- hexagonal ZrRuGa (space group P-62m): MS0 average volume per atom 16.3 Å3/atom